DFT results

- baddeleyite-type hafnium oxide, La replacing Hf, net spin 2 μB at charge +1 and 1 μB at charge 0: HSE06 (remark: the same atoms are lower as another defect; such energies were too low in their lab check) vertical emission energy for radiative electron capture at charge state +1 3.88 eV
- c-silicon, complex formed by Al on a lattice site and Au on a lattice site, net spin 1 μB at charge -1 and 0 μB at charge -2: HISS (remark: such values missed their lab check) vertical emission energy for radiative electron capture at charge state -1 0.08 eV, vertical excitation energy from the defect level to the CBM, initial charge state -2 0.39 eV, vertical emission energy for radiative hole capture at charge state -2 1.03 eV, vertical optical transition energy for hole ionization at q = -1 1.34 eV
- m-zirconia, Hg replacing Zr, net spin 1 μB at charge -3 and 0 μB at charge -4: HISS (remark: one charge is never the lowest (negative U); it has rearranged away from the named sites; the host also self-traps holes; such values missed their lab check) vertical emission energy for radiative hole capture at charge state -4 3.00 eV, vertical optical transition energy for hole ionization at q = -3 6.13 eV
- 4H-SiC (P63mc), Ag on Si's site, on the hexagonal site of Si, net spin 2 μB at charge -1 and 1 μB at charge -2: r²SCAN (remark: the spin is unsure; such energies were too low in their lab check) vertical emission energy for radiative electron capture at charge state -1 0.66 eV, vertical excitation energy from the defect level to the CBM, initial charge state -2 1.14 eV, vertical emission energy for radiative hole capture at charge state -2 1.47 eV, vertical optical transition energy for hole ionization at q = -1 1.95 eV
- diamond-cubic Ge (Fd-3m), interstitial H, net spin 1 μB at charge 0 and 0 μB at charge -1, in a metastable form at charge 0: HISS (remark: one charge is never the lowest (negative U); such values missed their lab check) vertical emission energy for radiative electron capture at charge state 0 0.61 eV, vertical excitation energy from the defect level to the CBM, initial charge state -1 0.98 eV, vertical emission energy for radiative hole capture at charge state -1 0.08 eV, vertical optical transition energy for hole ionization at q = 0 0.45 eV
- carbon (C) (Fd-3m, cubic), Hf on a lattice site, net spin 1 μB at charge +1 and 0 μB at charge 0: DD-r2SCAN (remark: such values missed their lab check) vertical emission energy for radiative electron capture at charge state +1 4.67 eV, vertical excitation energy from the defect level to the CBM, initial charge state 0 5.24 eV, vertical emission energy for radiative hole capture at charge state 0 0.35 eV, vertical optical transition energy for hole ionization at q = +1 0.92 eV
- zinc-blende SiGe (F-43m), Nb on Si's site, an ordered alloy, net spin 0 μB at charge +1 and 1 μB at charge 0: HSE06 (remark: such energies were too low in their lab check) vertical emission energy for radiative electron capture at charge state +1 0.58 eV, vertical optical transition energy for hole ionization at q = +1 0.51 eV
- wurtzite gallium nitride (P6_3mc, hexagonal), Pt replacing Ga, net spin 2 μB at charge +1 and 3 μB at charge 0: DD-r2SCAN (remark: such values missed their lab check) vertical emission energy for radiative electron capture at charge state +1 1.94 eV, vertical excitation energy from the defect level to the CBM, initial charge state 0 3.08 eV, vertical emission energy for radiative hole capture at charge state 0 0.61 eV, vertical optical transition energy for hole ionization at q = +1 1.75 eV
- β-silicon nitride, interstitial Ir, net spin 1 μB at charge 0 and 0 μB at charge -1: r²SCAN (remark: such energies were too low in their lab check) vertical emission energy for radiative electron capture at charge state 0 1.05 eV, vertical excitation energy from the defect level to the CBM, initial charge state -1 3.87 eV, vertical emission energy for radiative hole capture at charge state -1 1.12 eV, vertical optical transition energy for hole ionization at q = 0 3.94 eV
- monoclinic gallium oxide, interstitial C, net spin 0 μB at charge +4 and 1 μB at charge +3: HISS (remark: one charge is never the lowest (negative U); the host also self-traps holes; such values missed their lab check) vertical emission energy for radiative hole capture at charge state +3 0.94 eV
- InGaZnO4 (P2/m), Pt on Ga's site, with its cations ordered, net spin 1 μB at charge +2 and 0 μB at charge +1: r²SCAN (remark: one charge would lose its carrier to a band; such energies were too low in their lab check) vertical emission energy for radiative electron capture at charge state +2 1.22 eV, vertical optical transition energy for hole ionization at q = +2 0.57 eV